First-principles data

1. F/NH-terminated amorphous Si3N4 (4.3 F nm⁻², 4.3 NH nm⁻²), methoxo(methyl)bis(methylcyclopentadienyl)hafnium adsorbed, 1.16 nm² cell: transition-state theory on rev-vdW-DF2//r²SCAN+rVV10 (remark: not checked against measurements; one patch of a glass that a learned potential made; the slab has a lower form) Ea(molecular desorption, 250 °C) in the Arrhenius rate law 0.79 eV, log10 k_des (k_des in s⁻¹) for desorption of the intact molecule at 150 °C 9.6, log10 k_des (k_des in s⁻¹) for desorption of the intact molecule at 250 °C 11.4, log10 k_des (k_des in s⁻¹) for desorption of the intact molecule at 350 °C 12.6
2. amorphous HfO2 with 6.7 OH per nm², reaction O-[C3H9Si]* + Y(MeCp)3 → O-Y(MeCp)2* + [C3H9Si]MeCp (Y(MeCp)3 = tris(methylcyclopentadienyl)yttrium) at a full inhibitor layer of (dimethylamino)trimethylsilane (bound by SiMe3(NMe2) + H* → SiC3H9* + C2H7N; 2.5 per nm²), 1.19 nm² cell, gas at 10 Pa: transition-state theory on HSE06-D3(BJ)//r²SCAN+rVV10 (remark: not checked against measurements; from a constrained structure, not a true saddle; one patch of a glass that a learned potential made; the final products' energy is unknown; with estimated vibrations) log₁₀ of the net reaction rate per surface site (s⁻¹) at 150 °C, side reactions ignored -39.6, log₁₀ of the net reaction rate per surface site (s⁻¹) at 250 °C, side reactions ignored -32.7, log₁₀ of the net reaction rate per surface site (s⁻¹) at 350 °C, side reactions ignored -27.9
3. W (110), bare, reaction MoCl5 → MoCl4* + Cl* at a full inhibitor layer of pinacolborane (bound by HBpin → BC6H12O2* + ½ H2; 2.7 per nm²), 1.48 nm² cell, gas at 10 Pa: transition-state theory on rev-vdW-DF2//r²SCAN+rVV10 (remark: not checked against measurements; each molecule is taken to wait as the bound ion; from a constrained structure, not a true saddle; its electronic state is in doubt; the inhibitors move aside, over an unknown barrier; the rate leaves out the wait in a deeper state, so may be far too fast; the top may be a constrained point on the way into the layer; with estimated vibrations) log10 of the reverse rate constant in s⁻¹ at 400 °C -8.7, log10 of the reaction probability per surface collision at 400 °C -2.1
4. bare TiC(100), reaction Ru(EtCp)2 → C14H17Ru* + H* (by C-H scission; Ru(EtCp)2 = bis(ethylcyclopentadienyl)ruthenium) at a full inhibitor layer of butanethiol (bound by BuSH → C4H9S* + H*; 2.5 per nm²), 1.21 nm² cell: rev-vdW-DF2//r²SCAN+rVV10 (remark: not checked against measurements) energy change of reaction from isolated reactants to adsorbed products 0.74 eV